First-principles data

Compound & Symmetry & System & Functional & Result & measured \\
\hline
MoP & P-6m2 & - & r2SCAN & lowest zone-centre optic mode frequency (negative when imaginary) 398.8 cm-1; basal-plane ρ$_e$-ph at room temperature 12.47 micro-ohm cm; phonon resistivity ρ$_{ph}$ parallel to c at room temperature 9.163 micro-ohm cm; dimensionless electron–phonon coupling λ$_{el}$-ph 0.280; electronic mean free path ℓ at room temperature 10.63 nm & - \\
MgIn2GeN4 & I-42m & -0.5% biaxial strain in the (100) plane & PBEsol & lowest zone-centre optic mode frequency (negative when imaginary) 138.4 cm-1 & - \\
Ga$_2$Al$_2$BAs$_5$ & R3m, No. 160 & +1.5% biaxial strain in the (10-10) plane, other dimensions held & PBEsol & lowest zone-centre optic mode frequency (negative when imaginary) 44.75 cm-1 & - \\
Pb$_2$SnSe$_2$Te & P$\bar{3}$m1, No. 164 & +4.5% biaxial strain in the (10-10) plane & PBEsol & lowest zone-centre optic mode frequency (negative when imaginary) -51.38 cm-1 & - \\
La$_4$PtIn$_3$ intermetallic & Pmm2, No. 25 & on the lattice of La4NiIn3 & MACE-MPA-0 (machine-learned potential) & lowest zone-centre optic mode frequency (negative when imaginary) 17.31 cm-1 & - \\
tantalum arsenide & I4$_1$md, No. 109 & +1.5% uniaxial strain along [001], other dimensions held & PBEsol & lowest zone-centre optic mode frequency (negative when imaginary) 122.8 cm-1 & - \\
Sc2N & P-3m1 & - & HSE06 & lowest zone-centre optic mode frequency (negative when imaginary) 207.7 cm-1 & - \\
Rh2O3(II)-type aluminum oxide & - & - & PBEsol & lowest zone-centre optic mode frequency (negative when imaginary) 203.3 cm-1; ⟨ε$_∞$⟩ 3.439; direction-averaged n(0) 1.854 & Al2O3 (phase not stated): electronic permittivity = 3.1, refractive index = 1.77 (at 589 nm) \\
Pt$_3$Ag$_2$ intermetallic & P$\bar{3}$m1, No. 164 & - & r2SCAN & lowest zone-centre optic mode frequency (negative when imaginary) 30.85 cm-1 & - \\
beta-beryllia & - & +2% uniaxial strain along [110] & LDA & lowest zone-centre optic mode frequency (negative when imaginary) 186.0 cm-1 & - \\
Cu$_2$Au$_2$Ag intermetallic & C2/c, No. 15 & +1.5% biaxial strain in the (001) plane, other dimensions held & EAM (force field) & lowest zone-centre optic mode frequency (negative when imaginary) 43.97 cm-1 & - \\
yttrium sulfide (Y$_3$S$_2$) & R$\bar{3}$m, No. 166 & - & PET-OMat-S (machine-learned potential) & lowest zone-centre optic mode frequency (negative when imaginary) 92.37 cm-1 & - \\